DFT results

When Sn3Pt4GeSe4 in P1 is calculated with LDA (remark: doubtful: it includes the strain energy of another functional's geometry), the ΔE_mix vs. Pca21 PtSnSe and Pca21 PtGeSe is 14.66 meV per atom. When SnPt4Ge3Se4 in P1 is calculated with r²SCAN0 (remark: doubtful: it includes the strain energy of another functional's geometry), the ΔE_mix vs. Pca21 PtSnSe and Pca21 PtGeSe is 18.43 meV per atom.